- La2Ni2SiP (P-6m2, no. 187): r²SCAN formation energy -1.00 eV per atom